According to BEEF-vdW on rescaled rev-vdW-DF2 geometries, diffusion of subsurface B toward the Si/Ti-terminated Ti₅Si₃(0001) surface (B coverage 2.1 nm⁻², lowest-energy subsurface site (depth ≤ 2.15 Å) → lowest-energy adsorption site) (remark: not checked against measurements) has an overall activation energy (no ZPE) of 2.42 eV.

At the RPBE on rescaled rev-vdW-DF2 geometries level, outward diffusion of nitrogen at the ferromagnetic Ni(111) surface (4.2 at./nm² of adsorbed N (2 per simulation cell), weakest-bound atom migrating from the deeper (2.15–4.3 Å) to the shallower (≤ 2.15 Å) subsurface region, most stable site in each, others as surface spectators) (remark: not checked against measurements) shows an overall activation energy (no ZPE) of 1.55 eV.

According to BEEF-vdW on rescaled rev-vdW-DF2 geometries, outward diffusion of N at the Ru(10-11) surface (1.5 N atoms/nm², from its most stable site 2.15 to 4.3 Å deep to that up to 2.15 Å deep) (remark: the same calculation in rev-vdW-DF2 missed its lab check) has an overall activation energy (no ZPE) of 1.08 eV.

According to ωB97M-V//r2SCAN+rVV10, the ligand transfer F* + SiHCl(CH3)2 → Cl* + SiHF(CH3)2, which hands Cl to a top Al atom (originally bonded to 2 O and 2 F) on fluorinated α-Al2O3(0001), with 10.2 F per nm² (1.37 nm² cell) (remark: r2SCAN+rVV10 missed its lab check on barriers; a more strongly bound state lies off this path; the starting site has a lower form) has an effective activation energy Ea,eff (largest uphill climb from any state to a later one, desorption included) of 0.68 eV.

At the r2SCAN+rVV10 on rescaled rev-vdW-DF2 geometries level, F diffusing outward at the Ni-terminated δ-phase Ni₂Si(100) surface (axis convention b < a < c, θ(F) = 1.9 nm⁻², hop from the preferred site 0–2.15 Å deep to the preferred adsorption site) (remark: not checked against measurements; the saddle leads to a state with a displaced host atom) shows an overall activation energy (no ZPE) of 0.41 eV.

At the RPBE//r2SCAN+rVV10 level, the etch step *Si + *NH2 + HBr(g) → *Si-Br + NH3(g) (HBr turning NH2 into NH3; once the site has reacted with 2 HBr) on pristine (0001) facet of β-phase Si₃N₄ (computational cell spanning 1.50 nm² in the surface plane) (remark: not checked against measurements; a higher saddle may lie on the way; a ligand bridges two atoms, which the equation doesn't show; includes a rearrangement after desorption; the surface is metastable, as it has a lower form) shows a largest forward energy span between any two states of the reaction profile, including desorption of 1.19 eV.

According to r2SCAN+rVV10, the etch step *ZnF2 + *O + HF(g) + H2O(g) → *ZnF2-F + *O-H + H2O(g), where F is shared with Zn and Zn (HF splitting its H-F bond over ZnF2 and O, with H2O as the proton's relay) on fluorinated wurtzite ZnO(0001), with 5.6 bridging F per nm² (simulation cell with a 1.08 nm² cross-section parallel to the surface) (remark: not checked against measurements; a higher saddle may lie on the way; other bonds change too; the barrier may be largely the molecule's release from another site; the polar slab has an unscreened field) has an effective activation energy Ea,eff (largest uphill climb from any state to a later one, desorption included) of 1.29 eV.

According to rev-vdW-DF2, inward diffusion of S at the stepped Mo(321) surface (1.8 S atoms/nm², from its most stable site on the surface to that 2.15 to 4.3 Å deep) (remark: not checked against measurements; the saddle leads to a state with a displaced host atom) has an overall activation energy (no ZPE) of 6.57 eV.

At the RPBE//r2SCAN+rVV10 level, the reaction O-H* + O-WCl4* → (O)2WCl3* + HCl (later ligand exchange; following O-H* + WCl5 → O-WCl4* + HCl; the grafted W is bonded to one O and one OH of the surface) on amorphous InGaZnO4 with 6.9 OH per nm² (1.16 nm² cell) (remark: r2SCAN+rVV10 missed its lab check on barriers; charge probably enters the slab's conduction band, so it's sensitive to the k-mesh and method; may be largely strain; one patch of a glass that a learned potential made; other bonds change too; the reference surface relaxed to a lower form; the saddle covers only part of the step; the starting fragment isn't quite the equation's) shows a maximum uphill energy along the full pathway through desorption, from any state to any later one of 0.28 eV.

At the BEEF-vdW on rescaled rev-vdW-DF2 geometries level, outward diffusion of F at the Al-terminated θ-CuAl2(001) surface (the most weakly bound atom of an adsorbed layer of 9.6 F atoms/nm² (7 per cell), with the others left on the surface, from its most stable site up to 2.15 Å deep to that on the surface) (remark: not checked against measurements; the layer reconstructs the surface, and other reconstructions may be lower; a whole plane shifted sideways, so it may depend on the slab's size; metastable, as a structure with a displaced host atom lies lower; the saddle leads to a state with a displaced host atom) shows an overall activation energy (no ZPE) of 0.34 eV.

According to RPBE//r2SCAN+rVV10, the reaction O-H* + Nb(NtBu)(NEt2)3 → O-Nb(NtBu)(NEt2)2* + HNEt2 (first ligand exchange) on hydroxylated α-cristobalite SiO₂(101) (single silanols, 4.9 OH/nm²) (calculated in a cell of 1.63 square nanometers) (remark: r2SCAN+rVV10 missed its lab check on barriers; no saddle was found; the barrier from the intact adsorbed state is unknown) has a maximum rise in energy from any state to a later one on the full reaction and desorption profile of 0.56 eV.

According to ωB97M-V//r2SCAN+rVV10, the ligand transfer Cl* + Hacac → acac* + HCl, which hands acac to a top Zn atom (originally bonded to 4 Cl) on δ-ZnCl2(100) (1.82 nm² cell) (remark: r2SCAN+rVV10 missed its lab check on barriers; a lower path may exist; the product has a lower form) has an effective activation energy Ea,eff (largest uphill climb from any state to a later one, desorption included) of 1.58 eV.

At the r2SCAN+rVV10 level, the etch step *OH + *OH → *O + H2O(g) (H2O forming from OH and a neighbouring OH; once the site has reacted with 2 HBr) on pristine amorphous HfO₂ surface (simulation cell with a 1.19 nm² cross-section parallel to the surface) (remark: not checked against measurements; a higher saddle may lie on the way; one patch of a glass that a learned potential made; the initial surface may have a lower form) shows an effective activation energy Ea,eff (largest uphill climb from any state to a later one, desorption included) of 1.77 eV.

At the rev-vdW-DF2 level, diffusion of subsurface F toward the Si-terminated PtSi(011) surface (axis order b < a < c, weakest-bound atom of the adsorbed F layer, 5.1 nm⁻² or 4 per cell, with the others on the surface, most stable site (depth 2.37–4.73 Å) to most stable site (depth ≤ 2.37 Å)) (remark: not checked against measurements) shows an overall activation energy (no ZPE) of 1.24 eV, a zero-point energy correction to the barrier of -0.02 eV and an attempt frequency ν0 (T = 300 °C) of 4.7e+12 s⁻¹.

At the r2SCAN+rVV10 level, the reaction Si-H* + Sn(NMe2)4 → Si-Sn(NMe2)3* + HNMe2 (ligand exchange on a hydrogen-ended surface) on hydrogen-terminated (100) surface of Si₀.₅Ge₀.₅ (2×1 reconstruction, one H per dimer atom) (cell cross-section 1.22 nm² parallel to the surface) (remark: not checked against measurements; includes a rearrangement after desorption; one random arrangement of the alloy; the saddle may be that of another motion) shows a maximum uphill energy along the full pathway through desorption, from any state to any later one of 0.49 eV.

At the RPBE on rescaled rev-vdW-DF2 geometries level, B diffusing inward at the Al-terminated γ-TiAl(110) surface (indices of the four-atom cell, 1.5 B atoms/nm², from its most stable site on the surface to that up to 2.15 Å deep) (remark: not checked against measurements) shows an overall activation energy (no ZPE) of 1.07 eV.

At the rev-vdW-DF2 level, outward diffusion of F at the stepped Rh(211) surface (the most weakly bound atom of an adsorbed layer of 5.6 F atoms/nm² (4 per cell), with the others left on the surface, from its most stable site up to 2.15 Å deep to that on the surface) (remark: not checked against measurements; metastable, as a structure with a displaced host atom lies lower; the saddle leads to a state with a displaced host atom) shows an overall activation energy (no ZPE) of 0.00 eV, a zero-point energy correction to the barrier of -0.03 eV and an attempt frequency ν0 (T = 300 °C) of 7.6e+12 s⁻¹.

At the r2SCAN+rVV10 level, the ligand transfer F* + SiCl4 → Cl* + SiFCl3, which hands Cl to a top Ga atom (originally bonded to 5 F) on fivefold-coordinated site on GaF₃(011̄2) (simulation cell with a 2.01 nm² cross-section parallel to the surface) (remark: this method missed its lab check on barriers; a more strongly bound state lies off this path) shows an effective activation energy Ea,eff (largest uphill climb from any state to a later one, desorption included) of 0.54 eV.

At the r2SCAN+rVV10 level, the reaction O-H* + Sn(NEtMe)4 → O-Sn(NEtMe)3* + HNEtMe (first ligand exchange) on hydroxylated rutile SnO₂ (110) surface with terminal and bridging OH densities of 4.7 and 4.7 nm⁻² respectively (cell cross-section 1.29 nm² parallel to the surface) (remark: this method missed its lab check on barriers; a barrierless path may exist; a lower path may exist; other bonds change too; sensitive to the slab's thickness) shows a maximum uphill energy along the full pathway through desorption, from any state to any later one of 1.01 eV.

At the HSE06-D3(BJ)//r2SCAN+rVV10 level, the reaction Si-H* + Sb(OEt)3 → Si-Sb(OEt)2* + EtOH (ligand exchange on a hydrogen-ended surface) on Si(100)-(2×1), with one H on each dimer atom (1.18 nm² cell) (remark: not checked against measurements; includes a rearrangement after desorption) shows a maximum uphill energy along the full pathway through desorption, from any state to any later one of 0.84 eV.

According to rev-vdW-DF2//r2SCAN+rVV10, the etch step *RuF4 + *F → RuF5(g) (the Ru is an adatom, and takes F from the terrace) on RuAl(110) with a terrace F coverage of 9.0 nm⁻² (simulation cell with a 1.00 nm² cross-section parallel to the surface) (remark: not checked against measurements; includes a rearrangement of the surface; its electronic state is in doubt; other bonds change too; r2SCAN+rVV10's magnetism here may be an artefact; the open-shell product is less sure) has an effective activation energy Ea,eff (largest uphill climb from any state to a later one, desorption included) of 6.15 eV.

At the RPBE//r2SCAN+rVV10 level, the ligand transfer F* + Ga(NMe2)3 → NMe2* + GaF(NMe2)2, which hands NMe2 to a top Zr atom (originally bonded to 6 F) on β-phase ZrF₄(1̄11) (simulation cell with a 1.80 nm² cross-section parallel to the surface) (remark: r2SCAN+rVV10 missed its lab check on barriers; a higher saddle may lie on the way; a lower path may exist; a more strongly bound state lies off this path) shows an effective activation energy Ea,eff (largest uphill climb from any state to a later one, desorption included) of 1.12 eV.

At the RPBE on rescaled rev-vdW-DF2 geometries level, near-surface F diffusion into the Al-terminated NiAl(100) slab (10.6 F/nm² (7/cell), weakest-bound adatom, surface → subsurface (≤ 2.15 Å deep), most stable site of each, rest on the surface) (remark: not checked against measurements; metastable, as a structure with a displaced host atom lies lower; a lower minimum on the outer side makes the barrier from there higher; the saddle leads to a state with a displaced host atom) shows an overall activation energy (no ZPE) of 2.09 eV.

According to ωB97M-V//r2SCAN+rVV10, the ligand transfer F* + HCOOH → HCOO* + HF, which hands HCOO to a top In atom (originally bonded to 6 F) on InF₃ (011̄2) (simulation cell with a 1.17 nm² cross-section parallel to the surface) (remark: r2SCAN+rVV10 missed its lab check on barriers; a lower path may exist; the barrier may be largely the molecule's release from another site; the product has a lower form) has an effective activation energy Ea,eff (largest uphill climb from any state to a later one, desorption included) of 1.15 eV.

According to r2SCAN+rVV10 on rescaled rev-vdW-DF2 geometries, migration of the S atom deeper into C54-type TiSi₂ at its Si-terminated (111) surface (Miller indices for a < b < c, sulfur at 1.5 atoms/nm², surface-to-subsurface, from the lowest-energy surface site to the lowest-energy site 0–2.15 Å deep) (remark: not checked against measurements; the clean surface is partly reconstructed; the saddle leads to a state with a displaced host atom) has an overall activation energy (no ZPE) of 3.72 eV.

According to RPBE on rescaled rev-vdW-DF2 geometries, boron in-diffusion at the Mo/Si-terminated tetragonal MoSi₂(110) surface (B coverage 1.9 atoms/nm², from the most stable surface site to the most stable subsurface site up to 2.15 Å deep) (remark: not checked against measurements; the highest saddle may be that of a move along the surface; the saddle leads to a state with a displaced host atom) has an overall activation energy (no ZPE) of 0.24 eV.

At the rev-vdW-DF2//r2SCAN+rVV10 level, the ligand transfer F* + BCl3 → Cl* + BFCl2, which hands Cl to a top Ca atom (originally bonded to 7 F) on CaF₂ (111) (simulation cell with a 1.52 nm² cross-section parallel to the surface) (remark: r2SCAN+rVV10 missed its lab check on barriers; a lower path may exist; a more strongly bound state lies off this path; the saddle may be that of another motion) shows an effective activation energy Ea,eff (largest uphill climb from any state to a later one, desorption included) of 0.40 eV.

According to rev-vdW-DF2, near-surface diffusion of atomic F into the Cu(110) slab (F at 1.8 atoms/nm², initial state the most stable surface site, final state the most stable site 2.15–4.3 Å beneath the surface) (remark: not checked against measurements; has an imaginary mode, so a lower structure may lie near; a whole plane shifted sideways, so it may depend on the slab's size; the saddle leads to a state with a displaced host atom) has an overall activation energy (no ZPE) of 3.22 eV, a zero-point energy correction to the barrier of -0.02 eV and an attempt frequency ν0 (T = 300 °C) of 2.6e+12 s⁻¹.

According to rev-vdW-DF2, diffusion of subsurface H toward the Al-terminated Al₃Ti(110) surface (1.4 × 10¹⁴ H atoms/cm², migration from the most favorable site 2.15–5 Å deep to the most favorable one no deeper than 2.15 Å) (remark: not checked against measurements) has an overall activation energy (no ZPE) of 0.21 eV, a zero-point energy correction to the barrier of -0.01 eV and an attempt frequency ν0 (T = 300 °C) of 7.6e+12 s⁻¹.

According to r2SCAN+rVV10, the reaction O-H* + MoO2Cl2 → O-MoO2Cl* + HCl (first ligand exchange) on hydroxylated anatase TiO₂(001) with 4.7 terminal OH/nm² (cell cross-section 1.28 nm² parallel to the surface) (remark: this method missed its lab check on barriers; a more strongly bound state lies off this path; the path ends above the lowest product, and the step's own rise may be far lower) has a maximum uphill energy along the full pathway through desorption, from any state to any later one of 0.82 eV.